Calculated properties

We ran RPBE on Cu self-diffusion along the Σ27 (115)[1-10] symmetric tilt grain boundary in fcc Cu (remark: the same calculation in r2SCAN missed its lab check; may depend on the cell's width) and found that its self-interstitial migration barrier along [55-2] (Cu) is 0.58 eV.